Calculated properties

With PBE0-D3(BJ), we obtain for gaseous TiCl3(NEt2) a shortest Ti-Cl distance, centre to ligand of 2.190 Å, an upper end of the range of central Ti to ligand Cl distances of 2.209 Å, a coordination bond length Ti-N, central atom to ligand of 1.820 Å, a q$_{IAO}$ of the central Ti of 1.22 e and a q(Ti) of the central atom from Bader analysis of 2.07 e. Calculations on shear displacement of 1/2[1$\bar{1}$0] across the (111) slip plane in CdTe in F$\bar{4}$3m (cut between bilayers, i.e. shuffle set) with HSE06 on r2SCAN geometries (remark: not checked against measurements) yield an unstable SFE with both in-plane and out-of-plane relaxation of 447 mJ/m². With r²SCAN, we obtain for Co-doped Σ13 (510)[001] symmetric tilt grain boundary in fcc Cu (most stable site, solute coverage of 1 atom per 0.98 nm²) a shortest Co-Cu distance from the solute of 2.59 Å, a Bader charge of the Co solute of 0.32 e, a Hirshfeld magnetic moment of the Co solute of 2.00 Bohr magnetons and an atomic volume of the Co solute (Voronoi) of 14.6 Å3. Calculations on the gas-phase reaction AlH2F → AlF + H2 with RPBE//PBE0-D3(BJ) (remark: not checked against measurements) yield an enthalpy of reaction at 298 K of 42.8 kJ/mol. With r²SCAN, we obtain for the K interstitial (K$_\text{i}$) in beta-Si$_3$N$_4$ in P6$_3$/m (at the lowest point of the migration energy curve) (remark: not checked against measurements) a minimum eigenvalue of the elastic dipole tensor P(q = +1), electron chemical potential at the VBM (positive for a defect that expands the host) of -2.1 eV, a middle of the three eigenvalues of the elastic dipole P, charge state q = +1, Fermi level pinned at the VBM, P > 0 for expansion of 14.1 eV and a highest elastic dipole principal value for the defect with charge +1, Fermi level at the top of the valence band (expansion positive) of 14.1 eV. Calculations on an F atom (bonded to S; F-S 1.67 Å; one of 2 alike) of intact adsorbed SF4 on bare (111)-oriented iridium surface (coverage = 0.98/nm2) with r2SCAN+rVV10 (remark: at best metastable, as a reacted form is lower) yield a height above the topmost non-hydrogen atom of the adsorbate-free surface of 2.6 Å. With harmonic transition-state theory on r2SCAN+rVV10//rev-vdW-DF2, we obtain for the reaction N(CH3)2* + NH3* → HN(CH3)2* + NH2* on W(110) (remark: the same calculation in rev-vdW-DF2 missed its lab check on barriers) a log10 k$_{fwd}$ (s⁻¹ per site, unit coverages) at 200 °C of 4.3, a log10 k$_{fwd}$ (s⁻¹ per site, unit coverages) at 300 °C of 5.7, a log10 k$_{fwd}$ (s⁻¹ per site, unit coverages) at 400 °C of 6.6 and a lg(k$_{rev}$/s⁻¹) at 300 °C, site-normalised, unit coverages of 5.6. Calculations on a vacancy–vacancy defect pair (V$_\text{O}$–V$_\text{O}$) in monoclinic ZrO$_2$ (charge -1, spin 1/2, on the O site with 4 Zr at a mean 2.21 Å and the O site with 4 Zr at a mean 2.21 Å, about Ci symmetry, nucleus: Zr with 5 O at 2.06 to 2.26 Å, with the most spin, mean of 2 alike) with r2SCAN on HSE06 geometries (remark: hardly checked against measurements for such a metal; the orbital term is left out, and may be large; the isotropic part lacks core polarization; in a test radical the isotropic part was over 25% off the all-electron value) yield a Zr-91 spin-dipolar hyperfine constant A$_{dip}$ (A∥ = A$_{iso}$ + 2A_dip) of 7.30 MHz. With RPBE//rev-vdW-DF2, we obtain for BCl$_3$* → BCl$_2$* + Cl* on Ni(111) a transition-state energy referenced to the vapour-phase reactant of 0.26 eV. Calculations on the reaction cyclo[CCCHCHCH]* → CCHCHCHC* on Mo(110) precovered with 10.7 O per nm² (A = 1.12 nm²) with rev-vdW-DF2 (remark: the layer has a lower arrangement that the search missed; the barrier may be far too high, as the path may not begin at the reactant's lowest pose; the layer rearranges into a higher form than its reference, and a lower one may exist) yield a stretched C–C distance of the dissociating bond in the transition state of 2.13 Å, an imaginary frequency of the transition state (magnitude, rigid slab) of 215 1/cm, a net atomic Bader charges summed over the adsorbate in the transition state of -1.17 e and a ZPE correction to the forward barrier of -0.08 eV. With HSE06 ΔSCF on r2SCAN geometries, we obtain for P on C's site next to interstitial O in 4H-SiC in P63mc (4H polytype, charge -1, on the C site with 4 Si at 1.89 Å, atom: Si with 1 O at 1.65 Å, 3 C at 1.91 to 1.92 Å and 1 P at 2.19 Å, 1.6 Å from the defect) (remark: such values missed their lab check; the frozen core may make Si's shifts 10 to 20% too large) a Si 2p core-level shift relative to the same site in the perfect crystal of -0.79 eV and a Si 2p XPS chemical shift vs. the mean of all silicon sites in the defect-free crystal of -0.77 eV. With LAK ΔSCF on r2SCAN geometries, we obtain for an O atom (neighbours Zn at 1.85 Å (which has 3 O), In at 2.09 Å (5 O), Zn at 2.10 Å (4 O), Zn at 2.22 Å (4 O); 2.76 Å from the defect) at an O vacancy (charge 0; the missing O was bonded to 2 In and 3 Zn; nearest metals Zn at 1.7 Å, In at 2.0 Å, Zn at 2.2 Å, Zn at 2.6 Å and In at 2.6 Å) in amorphous ternary oxide containing indium and zinc in a mole ratio of 1 to 1 (remark: not checked against measurements; a learned potential made the glass) a ΔE$_B$(O 1s) with respect to the pristine-film O average of 0.67 eV. With ωB97M-V/SMD//B3LYP-D4 with no outer waters, we obtain for C$_6$H$_6$O dissolved in water (singlet; ligand, in any protonation state: phenolate) a HOMO energy of -8.625 eV, a LUMO level (possibly a diffuse orbital) of 1.173 eV, a solvation energy ΔE$_{solv}$ in implicit solvent of -23.2 kJ/mol and a dipole moment μ of 1.96 D. With RPBE ΔSCF on r2SCAN+rVV10 geometries, we obtain for a C atom (bonded to 2 F and C; one of 2 alike) of gaseous hexafluorobutadiene (C4F6) (in the isolated-molecule limit) a C 1s binding energy (referenced to the vacuum level, calibrated to one measured line) of 295.71 eV and a C 1s BE shift from C with 4 bonded H neighbors in CH$_4$ vapor of 4.87 eV. Calculations on gaseous NbOF3⁻ (doublet, anion of: trifluorooxoniobium) with ωB97X-D3(BJ) yield a Hirshfeld spin on each F of 0.04. Calculations on the reaction InOCl(g) → InO(g) + Cl(g) with CCSD(T)//ωB97X-D3(BJ) (remark: not checked against measurements) yield a dissociation energy at 0 K of 3.30 eV. With LDA, we obtain for Y/Ta co-substituted anatase TiO$_2$ with 1 Y and 1 Ta on the Ti sublattice per 16 f.u. (space group P1, lowest-energy configuration sampled, fully relaxed at zero pressure, a ≤ b in the parent anatase frame, single domain, strain held fixed, 0 K) (remark: the same calculation in r2SCAN+rVV10 missed its lab check; a very soft mode makes the permittivity uncertain along one axis; the cell is polar, so this may be a frozen ferroelectric's response) an average total (electronic + ionic) dielectric constant of 61.5, a static dielectric constant along a of 109, a static relative permittivity along the b axis of 49.6 and a static dielectric constant along c of 25.4. With ωB97X-D3(BJ), we obtain for gaseous ZrCl(OMe)2⁺ (singlet, cation of: chlorodimethoxozirconium) an interatomic distance d(Zr-Cl) of 2.303 Å, a center-to-ligand Zr-O separation of 1.849 Å, a Cl–Zr–O angle of 111 deg and an oxygen–zirconium–oxygen angle of 111 deg. Calculations on one Zn atom on free-standing graphene with a four-atom hole (one C and its three neighbours) with RPBE on r2SCAN+rVV10 geometries (remark: the same calculation in r2SCAN+rVV10 missed its lab check; a lower path may be missing) yield an energy at the penetration transition state, referenced to the free atom of 1.83 eV and a saddle-point energy for permeation through the sheet, relative to an adatom on the pristine sheet of 1.73 eV. With HSE06, we obtain for N on O's site next to a vacancy of In in bixbyite In2O3 in Ia-3 (in its lowest form at each charge) (remark: its two charges lie on unlike sites or axes; not checked against measurements) a transition level (2+/4+) above E$_v$ of 0.99 eV. Calculations on one fluorine atom introduced into the amorphous MoN structure (in one cell, at the highest saddle of the easiest endless path, with nearby atoms Mo 2.11, Mo 2.17, Mo 2.23, N 2.25 Å away, without zero-point energy) with RPBE on rescaled r2SCAN geometries (remark: not checked against measurements; for H in metallic glasses such barriers are mostly above the measured ones; a learned potential made the glass) yield an overall activation barrier per atom for permeation from F$_2$ in the gas phase of -0.26 eV and an activation energy of the diffusion coefficient of 2.53 eV. Calculations on the reaction cyclo[CH2CH2CH2CH2CH2]* → cyclo[CH2CH2CH2CH2CH]* + H* on Mo/N-terminated β-Mo2N(001) with harmonic transition-state theory on RPBE//rev-vdW-DF2 (remark: the reactant is unbound in this method, so this means little) yield a log₁₀ of the forward rate constant k$_f$ (s⁻¹) at 200 °C of 4.3, a log₁₀ of the forward rate constant k$_f$ (s⁻¹) at 300 °C of 5.8 and a log₁₀ of the forward rate constant k$_f$ (s⁻¹) at 400 °C of 6.8. Calculations on a Mo atom (bonded to 2 O and 2 Cl, and to 2 O of the surface) of intact adsorbed MoO2Cl2 on bare amorphous InGaZnO4 (coverage 0.86 per nm²) with r2SCAN on r2SCAN+rVV10 geometries (remark: one small patch, and a learned potential made the glass; partly dissociated, with a bond stretched by over 18%; at best metastable, as a reacted form is lower; less sure, as electrons probably drifted into a level that the hole pulls down) yield a Bader charge of Mo with the core hole (hole charge included) of 2.29 e and a screening electrons gained by the adsorbate with the core hole (Bader count, which overstates charge transfer) of 0.53. Calculations on gaseous CF3OCH3 (name: methyl trifluoromethyl ether) with binary-encounter-Bethe (BEB) theory on Hartree-Fock orbitals with an ωB97M-V threshold (remark: not checked against measurements) yield a 200 eV total electron ionisation (EI) cross-section of 7.23 Å², a 500 eV total electron ionisation (EI) cross-section of 4.75 Å² and a 1000 eV total electron ionisation (EI) cross-section of 3.02 Å². With PBEsol, we obtain for rutile-structured TiO$_2$ with Mg-for-Ti and F-for-O substitutions (1 and 2, respectively, per 8-f.u. supercell) (stress-free C2/m cell, most stable ordering found, in the frame of the ideal rutile cell with a ≤ b) (remark: not checked against measurements) an a-axis lattice constant of 4.626 Å, a unit cell parameter b of 4.626 Å, a lattice parameter c of 2.951 Å, a volume per f.u. of 31.56 Å3 and a largest departure of a unit-cell angle from 90° of 1.4 deg. Calculations on the reaction [C6H4N3]* + Ru(EtCp)2 → EtCp* + [C6H4N3]Ru(EtCp) (Ru(EtCp)2 = bis(ethylcyclopentadienyl)ruthenium) at a full inhibitor layer of benzotriazole (bound by benzotriazole + OH* → C6H4N3* + H2O; 2.1 per nm²), less one molecule per cell, on a-SiO$_2$ (4.1 OH/nm²) (1.45 nm² supercell, gas pressure 10 Pa) with transition-state theory on r2SCAN+rVV10 (remark: not checked against measurements; from a constrained structure, not a true saddle; one patch of a glass that a learned potential made; the reference layer relaxed to a lower form; the slab has a lower form; with estimated vibrations) yield a log₁₀ of the Arrhenius prefactor for the surface reaction starting from the adsorbed state, in s⁻¹, at 250 °C of 13.7 and a log10 of the rate constant from the adsorbed state in s⁻¹ at 250 °C of -10.8. Calculations on a freestanding (011)-oriented Hf$_{0.5}$Zr$_{0.5}$O$_2$ thin film 4 cation layers thick, cut from the ferroelectric orthorhombic Pca2_1 phase (P$_s$ along c, interleaved Hf and Zr atomic layers, H⁺(ads) on the negative surface and OH⁻(ads) on the positive, 1 each per 37 Å² cell) with one-shot HSE06 on r2SCAN+rVV10 orbitals and geometries (remark: not checked against measurements) yield an E$_{surf}$ (mean of both faces, relative to the crystal and free H2O at 0 K) of 0.98 J m⁻², a ΔE vs. bulk m-phase (P21/c) and free H$_2$O at 0 K of 640.6 meV per cation, a parent-crystal ΔE vs. bulk monoclinic (P21/c) of 66.1 meV per cation and an adsorption energy ΔE$_{ads}$ of H$_2$O on the bare slab, normalized per pair of surface charges added (negative if stabilizing) of -3.103 eV. Calculations on the Mn-substituted Σ5 (310)[001] STGB (Ru site) of CsCl-type RuAl (with 1.18 solute atoms per square nanometre) with r²SCAN yield a closest Mn-Al approach of 2.46 Å, a closest Mn-Ru approach of 2.50 Å, a Bader charge of the Mn solute of 0.45 e, a dilation normal to the GB plane relative to the clean GB of 0.01 Å and a Mn solute magnetic moment of 3.76 Bohr magnetons. With r²SCAN, we obtain for an O atom (neighbours In at 2.00 Å (which has 5 O), In at 2.04 Å (5 O), In at 2.09 Å (6 O); 2.96 Å from the defect) at an O vacancy (charge +1; the missing O was bonded to 3 In and 1 Zn; nearest metals Zn at 1.8 Å, In at 2.2 Å, In at 2.3 Å, In at 2.5 Å and In at 3.6 Å) in amorphous phase of In-Ga-Zn-O with 5:1:3 cation stoichiometry (remark: not checked against measurements; a learned potential made the glass; it may ionize in a larger cell; this form is never the stable one in HSE06) a ¹⁷O isotropic hyperfine coupling constant of -35.6 MHz, a smallest-magnitude principal value of the ¹⁷O hyperfine tensor of -27.2 MHz, an intermediate-magnitude principal value of the ¹⁷O hyperfine tensor of -27.4 MHz and a ¹⁷O hyperfine tensor eigenvalue of greatest magnitude of -52.3 MHz. Calculations on an isolated pair of neutral Tc and Ru atoms (lowest electronic state found, relative to the separate atoms) with scalar-relativistic MP2 (remark: not checked against measurements; less sure, as one determinant describes the pair poorly) yield an interaction energy at a separation of 1.8 Å of -2.441 eV and an interaction energy at a separation of 2 Å of -3.752 eV. With harmonic transition-state theory on r2SCAN+rVV10//rev-vdW-DF2, we obtain for *RhI$_3$ → *RhI$_2$ + *I on the Al/Rh-terminated RhAl(110) facet (remark: the same calculation in rev-vdW-DF2 missed its lab check on barriers) a log₁₀ of the forward rate constant k$_f$ (s⁻¹) at 200 °C of 11.3, a log₁₀ of the forward rate constant k$_f$ (s⁻¹) at 300 °C of 11.5, a log₁₀ of the forward rate constant k$_f$ (s⁻¹) at 400 °C of 11.6, a lg(k$_{rev}$/s⁻¹) at 300 °C, site-normalised, unit coverages of 9.1 and a base-10 logarithm of the reactive sticking coefficient at 300 °C of 0.0. With r²SCAN, we obtain for an O atom (bonded to 4 In at 2.11 to 2.42 Å) in amorphous phase of In-Ga-Zn-O with 4:2:3 cation stoichiometry (pristine, quenched model 6) (remark: such values missed their lab check; a learned potential made the glass) a ¹⁷O quadrupolar coupling constant C_Q of -2.70 MHz and a η$_Q$ of 0.17.